Simulation summary

## titanium trialuminide (Al₃Ti) (I4/mmm), freestanding NW (wire axis ∥ [100], D = 1.29 nm), D022 structure, 32 atoms per repeat, as Al24Ti8
r2SCAN results
fraction of bulk bonds broken in the ideal cut (bond cutoff 3.24 Å): 22 %
fraction of atoms with CN < CN_bulk in the ideal bulk-truncated structure: 62 %

## Al3Ir (P63/mmc), free-standing 0.43 nm diameter [2-1-10] nanowire, 4 atoms per repeat, as Al3Ir
r2SCAN results
fraction of bulk bonds broken in the ideal cut (bond cutoff 3.06 Å): 57 %
fraction of atoms with CN < CN_bulk in the ideal bulk-truncated structure: 100 %

## Al₃Pt₂ (P-3m1), freestanding NW (wire axis ∥ [2-1-10], D = 0.98 nm), 20 atoms per repeat, as Al12Pt8
r2SCAN results
fraction of bulk bonds broken in the ideal cut (bond cutoff 3.09 Å): 27 %
fraction of atoms with CN < CN_bulk in the ideal bulk-truncated structure: 80 %